* Zr4C3N (Pm-3m): PBE (remark: doubtful: it includes the strain energy of another functional's geometry) ΔE_mix vs. Fm-3m ZrC and Fm-3m ZrN -43.22 meV per atom